First-principles data

Calculations on Na₃ZnF₆ (P2₁/c) with r2SCAN yield a principal component of the electric field gradient at the zinc site of 11.1 ×10²¹ V/m², a Zn quadrupolar asymmetry parameter η_Q of 0.60, a magnitude of e²qQ/h at the Zn site of 32.8 MHz and a Zn NQR frequency ν_NQR (highest line) of 9.26 MHz.
Calculations on RhPt₆Ga (Fmmm) with r2SCAN yield a stiffness coefficient c44 of 76.4 GPa, a stiffness coefficient c55 of 38.6 GPa and a stiffness coefficient c66 of 86.7 GPa.